{"compound": "rhombohedral yttrium oxide fluoride", "system": "Zn(Y)", "method": "HSE06", "remark": "this charge state isn't settled", "distance from the Zn atom to its nearest neighbour, O (charge -1) [Å]": 2.03, "displacement of the Zn atom from the lattice site (charge -1) [Å]": 0.46, "distance from the Zn atom to its nearest neighbour, O (charge -3) [Å]": 2.53, "displacement of the Zn atom from the lattice site (charge -3) [Å]": 0.02}
{"compound": "hafnium zirconate", "space_group": "#4", "system": "Zn(Hf), atomically ordered alloy", "method": "HSE06", "remark": "this charge state isn't settled", "distance from the Zn atom to its nearest neighbour, O (charge +2) [Å]": 1.93, "displacement of the Zn atom from the lattice site (charge +2) [Å]": 0.59, "distance from the Zn atom to its nearest neighbour, O (charge 0) [Å]": 1.93, "displacement of the Zn atom from the lattice site (charge 0) [Å]": 0.32, "distance from the Zn atom to its nearest neighbour, O (charge -2) [Å]": 2.00, "displacement of the Zn atom from the lattice site (charge -2) [Å]": 0.25}